compound, system, theory, remark, electron collisional ionisation rate coefficient in a Maxwellian plasma with kT_e = 2 eV [m³/s], electron collisional ionisation rate coefficient in a Maxwellian plasma with kT_e = 3 eV [m³/s], electron collisional ionisation rate coefficient in a Maxwellian plasma with kT_e = 5 eV [m³/s], electron collisional ionisation rate coefficient in a Maxwellian plasma with kT_e = 10 eV [m³/s]
gaseous CF3O, name: trifluoromethoxy radical, binary-encounter-Bethe (BEB) theory on Hartree-Fock orbitals with an ωB97M-V threshold, not checked against measurements, 5.5e-18, 1.1e-16, 1.6e-15, 1.6e-14